Computed values

Sn₂HgCdSe₂ [Pmma], (2+2) SL by DFT-r2SCAN -> mean bond length at the Cd site for 8-fold coordination 3.223 Å